wurtzite GaN (P63mc), Al on Ga's site next to interstitial N, charge +1, spin 1, about Cs symmetry, nucleus: N with 1 N at 1.26 Å, 1 Al at 1.90 Å and 1 Ga at 1.98 Å, part of the defect, 1.26 Å from the atom with the most spin by r²SCAN on HSE06 geometries (remark: in a test radical the isotropic part was over 25% off the all-electron value) -> isotropic ¹⁴N hyperfine coupling a 21.0 MHz, axial ¹⁴N hyperfine coupling b (A∥ = a + 2b) 12.1 MHz